DFT results

LDA run on ordered In0.6Ga0.2Al0.2P (Cm, monoclinic) finished: hole mass (harmonic mean over directions) = 0.180 m_e
r²SCAN run on Zn4SnTe5 (R-3m) finished: calculated band gap = 0.00 eV